{"compound": "In2 N5 Sc3", "space_group": "I4/mmm", "system": "uniaxial [001] strain of +2.25%, laterally clamped", "method": "DFT (r2SCAN)", "hole mass (harmonic mean over directions) [m_e]": 0.531}
{"compound": "yttrium orthoniobate", "space_group": "P-4m2", "system": "at a pressure of 6 GPa", "method": "rVV10", "remark": "doubtful", "hole mass (harmonic mean over directions) [m_e]": 1.326}